CH3CH2CH2CH adsorbed on Al/Rh-terminated RhAl(110) by optB88-vdW//rev-vdW-DF2 (remark: the same calculation in rev-vdW-DF2 missed its lab check) -> formation energy (reference species: CH4(g), H2(g)) 2.97 eV
an O vacancy near the interface of Al2O3 on 4H-SiC(0001), 4.8 Å into the amorphous Al2O3 from interface 1, the Si face, (0001), of 4H-SiC against Al2O3, at a site bonded to 4 Al, Fermi level at the VBM of 4H-SiC, against O2 molecules by r²SCAN (remark: one site in one model; not checked against measurements) -> defect formation energy E_f for q = +1 5.77 eV, defect formation energy E_f for q = 0 6.89 eV
Ru(PF3)4 adsorbed on O-precovered Ru(0001) with 7.5 O atoms per nm², 1.59 nm² cell by RPBE//rev-vdW-DF2 (remark: the same calculation in rev-vdW-DF2 missed its lab check on clean surfaces; an adsorbed state may be short-lived) -> E_f (vs. Ru(s), HF(g), PH3(g), H2(g)) -3.65 eV, shift in adsorption energy vs. the clean surface (positive if weaker) 1.52 eV
cyclo[C(C)CHCHCHCH] adsorbed on Mo(110) by rev-vdW-DF2 (remark: this method missed its lab check) -> formation energy (reference species: CH4(g), H2(g)) 4.91 eV
SiIN(CH3)2 adsorbate on the silicon-terminated (112) face of tetragonal-phase MoSi2 by r²SCAN+rVV10//rev-vdW-DF2 (remark: the same calculation in rev-vdW-DF2 missed its lab check; some starts fell apart, so it may be short-lived) -> formation energy relative to CH4(g), NH3(g), SiH4(g), HI(g) and H2(g) -0.48 eV
O vacancy near the interface of amorphous HfO2 on monolayer WSe2, 5.0 Å into the amorphous HfO2 from interface 2, at a site bonded to 3 Hf, Fermi level at the VBM of monolayer WSe2, against O2 molecules by HSE06+D3(BJ) (remark: one site in one model; not checked against measurements) -> defect formation energy E_f for q = +1 4.87 eV, defect formation energy E_f for q = 0 6.60 eV
Si2 on Ni-terminated δ-Ni2Si(100), axes b < a < c by rev-vdW-DF2 (remark: this method missed its lab check) -> formation energy (reference species: SiH4(g), H2(g)) -1.46 eV
CH2C(C)CH2(ads) on Al-terminated CuAl2(001), θ phase by optB88-vdW//rev-vdW-DF2 (remark: the same calculation in rev-vdW-DF2 missed its lab check; the surface itself rearranges) -> formation energy (reference species: CH4(g), H2(g)) 3.70 eV
adsorbed CH2CH on NiAl(110) (mixed Al/Ni termination, Al(CH3) precoverage 6.4 nm⁻²), 0.94 nm² cell by RPBE//rev-vdW-DF2 (remark: the same calculation in rev-vdW-DF2 missed its lab check on clean surfaces; the layer rearranges into a higher form than its reference, and a lower one may exist) -> formation energy (reference species: CH4(g), H2(g)) 4.20 eV, shift in adsorption energy vs. the clean surface (positive if weaker) 1.03 eV
chlorine substituting for oxygen in amorphous indium zinc oxide with In:Zn = 2:1, at an O site originally bonded to In at 2.13 Å, In at 2.17 Å, In at 2.18 Å, In at 2.24 Å, Fermi level at the conduction band minimum, against ½Cl2 and ½O2 by HSE (remark: a learned potential made the glass; not checked against measurements; one site in one model) -> E^f (q = +1) 1.34 eV
interstitial Cl in non-crystalline In-Ga oxide of metal ratio In:Ga = 1:5, at a site where it rests at charge -1 as a chloride ion, with Cl bonded to Ga at 2.33 Å, Ga at 2.67 Å, Fermi level at the conduction band minimum, against ½Cl2 by r²SCAN (remark: a learned potential made the glass; not checked against measurements; one site in one model) -> E^f (q = -1) -1.22 eV
adsorbed Co(CH3N(CH2)CH2CH2N(CH3)CH3)Cl2 on the mixed Co–Si-terminated (100) facet of CoSi by rev-vdW-DF2 (remark: this method missed its lab check) -> formation energy w.r.t. Co(s) + CH4(g) + NH3(g) + HCl(g) + H2(g) 2.09 eV
an O vacancy near the interface of orthorhombic Hf0.5Zr0.5O2(100) on amorphous Al2O3, 0.0 Å into the amorphous Al2O3 from interface 1, at a site bonded to 2 Al + 1 Hf + 1 Zr, Fermi level at the VBM of orthorhombic Hf0.5Zr0.5O2, against O2 molecules by HISS (remark: one site in one model; not checked against measurements) -> defect formation energy E_f for q = +1 1.49 eV, defect formation energy E_f for q = 0 6.73 eV, defect formation energy E_f for q = -1 12.73 eV, defect formation energy E_f for q = -2 19.30 eV
O vacancy close to the Si(001)/Al2O3 interface, 6.7 Å into the amorphous Al2O3 from interface 1, the upper (001) face of Si against Al2O3, at a site bonded to 3 Al, Fermi level at the VBM of Si, against O2 molecules by HISS (remark: one site in one model; not checked against measurements) -> defect formation energy E_f for q = 0 5.94 eV
Ta(HBr)N adsorbed on N-terminated ε-TaN(10-11) by optB88-vdW//rev-vdW-DF2 (remark: the same calculation in rev-vdW-DF2 missed its lab check) -> E_f (vs. Ta(s), HBr(g), NH3(g), H2(g)) -1.26 eV
F on O's site in amorphous In-Ga-Zn oxide (In:Ga:Zn = 1:3:2), at an O site originally bonded to Ga at 1.82 Å, Ga at 1.83 Å, Zn at 1.99 Å, Fermi level at the conduction band minimum, against ½F2 and ½O2 by r²SCAN (remark: a learned potential made the glass; not checked against measurements; one site in one model; the ion has left its site, so it's more like an interstitial near a neutral vacancy) -> E^f (q = -1) 0.65 eV
an O vacancy in amorphous InGaZnO4 (cooled at 270 K/ps), mean over 3 sites with 2 In + 1 Ga around the O site, Fermi level at the conduction band minimum, against ½O2 by HSE (remark: a learned potential made the glass; not checked against measurements) -> E^f (q = +2) 3.81 eV
CHNH* on Hf/N-terminated HfN(100) by r²SCAN+rVV10//rev-vdW-DF2 (remark: the same calculation in rev-vdW-DF2 missed its lab check; the program warned about an electronic state) -> formation energy E_f with respect to gaseous CH4, NH3 and H2 0.95 eV
H2O/2OH defect from one additional water molecule in amorphous In-Ga-Zn-O (cation composition 1:1:4), at a site beside a void where it rests at charge 0 as two hydroxyls, with O bonded to Zn at 2.06 Å, Zn at 2.14 Å, In at 2.20 Å, and O bonded to Zn at 2.06 Å, In at 2.20 Å, Fermi level at the conduction band minimum, against water vapour by DD-PBE0 (remark: a learned potential made the glass; not checked against measurements, and a related check on crystals missed; without dispersion; one site in one model) -> E^f (q = 0) -1.17 eV
CCHCHCHCCHCHC* on Rh(111) by rev-vdW-DF2 (remark: this method missed its lab check) -> formation energy (reference species: CH4(g), H2(g)) 7.41 eV
Zr(CH3) adsorbed on Si-terminated ZrSi2(021) (axes c < a < b) by optB88-vdW//rev-vdW-DF2 (remark: the same calculation in rev-vdW-DF2 missed its lab check) -> formation energy relative to Zr(s), CH4(g) and H2(g) -0.30 eV
amorphous indium gallium oxide (In:Ga = 1:1) with self-trapped holes forming a peroxide defect of charge +2, on atoms within a few Å of an O site at the top of the valence band, originally bonded to Ga at 1.85 Å, In at 2.06 Å, In at 2.16 Å, Fermi level at the conduction band minimum, against the perfect film by HISS (remark: a learned potential made the glass; not checked against measurements, and a related check on crystals missed; one site in one model) -> E^f (q = +2) 4.26 eV
VN (P-6m2), neutral N vacancy, rich limits set by the pure elements or spontaneous vacancies, ignoring other compounds by PBEsol on r²SCAN geometries (remark: not checked against measurements) -> formation energy under V-rich conditions 1.15 eV, formation energy under N-rich conditions 3.91 eV
N on O's site in amorphous In2O3, mean over sites, Fermi level at the conduction band minimum, against ½N2 and ½O2 by HSE (remark: a learned potential made the glass; not checked against measurements, and a related check on crystals missed; a single hole may be bound too weakly) -> E^f (q = 0) 4.72 eV